Simulation summary

Crystal & System & Method & Remark & Result \\
\hline
gas-phase reaction SbH2(OiPr) → SbH3 + Me2CO & - & transition-state theory on ωB97M(2)//PBE0-D3(BJ) & not checked against measurements & log10 of the high-pressure rate constant in s⁻¹ (200 °C) -11.7; log10 of the high-pressure rate constant in s⁻¹ (300 °C) -7.3; log10 of the high-pressure rate constant in s⁻¹ (400 °C) -4.3 \\
the reaction CH3C* → CH3* + C* on Al/Co-terminated CoAl(110) & - & rev-vdW-DF2 & this method missed its lab check & activation barrier from the adsorbed reactant 1.62 eV \\
ZnCl + Br channel of gas-phase ZnClBr dissociation & - & ωB97M-V//ωB97X-D3(BJ) & not checked against measurements & bond dissociation energy at 0 K 3.80 eV \\
interstitial H at the (112)[1-10] symmetric tilt grain boundary in C11b MoSi2 & 1.22 at/nm² of solute & r2SCAN meta-GGA & not checked against measurements & segregation energy from the same sort of site in bulk MoSi2 (negative if bound) (most stable site) -0.95 eV \\
anatase (TiO$_2$) & chlorine in an interstitial position (Cl$_{\mathrm{i}}$) & DD-RSH-CAM & a lower state may be missing; this method missed its lab check & transition level above valence band (+3/+1) 2.53 eV; transition level below conduction band (+3/+1) 2.13 eV \\
the gas-phase reaction AlCl2(OEt) → AlHCl2 + MeCHO & - & ωB97M-V//PBE0-D3(BJ) & not checked against measurements & reaction enthalpy at 298 K 188.5 kJ/mol; Gibbs energy of reaction at 298 K and 1 bar 142 kJ/mol; Gibbs energy of reaction at 500 K and 1 bar 108 kJ/mol; Gibbs energy of reaction at 700 K and 1 bar 73 kJ/mol \\
thermal ALD of CuAl2 on Al-terminated θ-CuAl2(001) from [Cu(iPr-amd)]2, then Al(C2H5)3 & doses: 10 Pa for 2 s then 100 Pa for 10 s, with 5 s purges, iPr-amd: N,N'-diisopropylacetamidinate & a mean-field microkinetic model on rev-vdW-DF2 (worse than guessing on published processes) & this model missed its lab check; the precursor already loosens a ligand as it lands; the model has no sink for the precursor's carbon, so any that stays limits growth; saturation is unsure, as dense layers rebuild the surface; the cycles deposit an excess of the co-reactant's metal, with solid C favoured; the co-reactant alone keeps depositing its own metal & net Al growth per cycle (300 °C) 3.8 atoms/nm²; net Cu growth per cycle (300 °C) 0.032 atoms/nm² \\
bare NiSi(010), in the setting Pnma, whose b is the shortest axis & surface Ni atom (bonded to 4 Si, and to Br of the adsorbate; 0.2 Å above the adsorbate-free surface's top heavy atom) beside intact adsorbed SiBr4, coverage 0.89 per nm² & RPBE ΔSCF on r2SCAN+rVV10 geometries & its lab check passed, but had no case like this; the thin slab distorts; the surface is metastable, as it has a lower form; at best metastable, as a reacted form is lower & core-level Ni 2p3/2 binding-energy shift (relative to the substrate's own line) -0.81 eV \\
pair of neutral F and Ti atoms in vacuum & state: lowest found, energy reference: free atoms & scalar-relativistic r2SCAN & not checked against measurements; r2SCAN's free Ti atom has a configuration that isn't the lowest in CCSD(T) & interaction energy (1.3 Å apart) 0.918 eV; interaction energy (1.4 Å apart) -2.466 eV; interaction energy (1.5 Å apart) -4.438 eV \\
2×1-reconstructed Ge(001), otherwise H-terminated & reaction B(CH3)3(g) → B(CH3)2* + CH3* (dissociative adsorption) at the two atoms of one dimer (bare Ge and bare Ge), surface cell area 2.56 nm² & transition-state theory on HSE06-D3(BJ)//r2SCAN+rVV10 & r2SCAN+rVV10 missed its lab check on barriers & log10 of the rate of crossing the barrier in s⁻¹ (from the gas at 1 Torr, per free site, 300 °C) -0.1; log10 of the rate of crossing the barrier in s⁻¹ (from the gas at 1 Torr, per free site, 400 °C) -0.1; log10 of the rate of crossing the barrier in s⁻¹ (from the gas at 1 Torr, per free site, 500 °C) 0.0; log10 of the rate constant of crossing the barrier in s⁻¹ (from the adsorbed state, 300 °C) 6.5; log10 of the rate constant of crossing the barrier in s⁻¹ (from the adsorbed state, 400 °C) 7.1; log10 of the rate constant of crossing the barrier in s⁻¹ (from the adsorbed state, 500 °C) 7.5 \\
hydrogen interstitial (H_i) in a-In-Ga-Zn-O with In:Ga:Zn = 1:3:6 & averaged over sites, Fermi level at E$_C$, chemical potential from ½H$_2$ & HSE06 (relaxed in HSE06) & a learned potential made the glass; not checked against measurements & formation energy (charge +1) -0.44 eV; formation energy (charge -1, counting only the hydride at -1) 0.71 eV \\
pair of neutral Co and Au atoms in vacuum & state: lowest found, energy reference: free atoms & scalar-relativistic Hartree-Fock & not checked against measurements & interaction energy (0.35 Å apart) 7594.9 eV; interaction energy (0.4 Å apart) 5149.6 eV; interaction energy (0.45 Å apart) 3619.5 eV; interaction energy (0.5 Å apart) 2611.7 eV; interaction energy (0.6 Å apart) 1397.3 eV; interaction energy (0.7 Å apart) 764.2 eV \\